According to r2SCAN meta-GGA, ScSbO4 [Cmmm] (at 600 K) has a median v<sub>g</sub> (heat carriers, lowest-κ direction) of 2.7 km s⁻¹ and a median phonon scattering time for heat-carrying modes in the direction of poorest heat conduction of 5.7 ps. According to r2SCAN meta-GGA, Ba2NbWN5 [Cmc21] (at 600 K) has a median group velocity v<sub>g</sub> of the heat carriers in the direction of maximum thermal conductivity of 1.8 km s⁻¹ and a median heat-carrier lifetime in the most thermally conductive direction of 2.3 ps. At the r2SCAN+rVV10 level, As<sub>2</sub>P [C2/m, No. 12] (at 300 K) shows a median v<sub>g</sub> (heat carriers, lowest-κ direction) of 1.1 km s⁻¹ and a median phonon scattering time for heat-carrying modes in the direction of poorest heat conduction of 35 ps. At the r2SCAN meta-GGA level, HfLa<sub>2</sub>O<sub>5</sub> [Pnma, No. 62] (at 300 K) shows a median group velocity v<sub>g</sub> of the heat carriers in the direction of maximum thermal conductivity of 2.2 km s⁻¹ and a median heat-carrier lifetime in the most thermally conductive direction of 15 ps.